DFT results

| formula | symmetry | system | method | remark | result |
|---|---|---|---|---|---|
| trigonal Sn4Cu3Au(10-10) | P-3m1 | 11.0 Å thick film | DFT-PBE | - | density of states within about 0.2 eV of the Fermi level 0.471 states/eV per atom |
| rock salt InP(001) | Fm-3m | 10.9 Å thick film | DFT-PBE | doubtful | density of states within about 0.2 eV of the Fermi level 0.499 states/eV per atom |
| orthorhombic GaAlP2 | Pmmn | - | DFT-PBEsol | - | density of states within about 0.2 eV of the Fermi level 0.447 states/eV per atom |
| trigonal Ti3CN2(10-10) | P-3m1 | 7.9 Å thick film | DFT-PBEsol | - | density of states within about 0.2 eV of the Fermi level 0.411 states/eV per atom |
| orthorhombic TiGeSi | Fdd2 | - | DFT (LDA) | - | density of states within about 0.2 eV of the Fermi level 0.357 states/eV per atom |
| face-centered cubic Al | - | - | r²SCAN+D3(BJ) | - | density of states within about 0.2 eV of the Fermi level 0.342 states/eV per atom; mean Fermi velocity 15.46 10⁵ m/s |
| rock salt InN(001) | - | 7.0 Å thick film | DFT-PBEsol | doubtful | density of states within about 0.2 eV of the Fermi level 0.123 states/eV per atom |
| rhombohedral IrMo | R-3m | - | DFT-PBEsol | - | density of states within about 0.2 eV of the Fermi level 0.793 states/eV per atom; mean Fermi velocity 6.360 10⁵ m/s |
| Co3Ge2 | P-6m2 | (11-20) surface, 7.8 Å film | DFT-PBEsol | - | density of states within about 0.2 eV of the Fermi level 1.075 states/eV per atom; spin polarisation near the Fermi level -37.11 %; largest spin moment on one atom 0.924 μB |
| Hf2CN | P4/mmm | (110) surface, 9.1 Å film | LDA (VWN) | - | density of states within about 0.2 eV of the Fermi level 0.188 states/eV per atom |
| NiAs-type CuSn(10-10) | P6_3/mmc | 3.5 Å thick film | DFT (r2SCAN) | - | density of states within about 0.2 eV of the Fermi level 0.490 states/eV per atom |
| monoclinic MoVGe4(010) | P2_1/m | 3.4 Å thick film | DFT-PBEsol | - | density of states within about 0.2 eV of the Fermi level 1.252 states/eV per atom |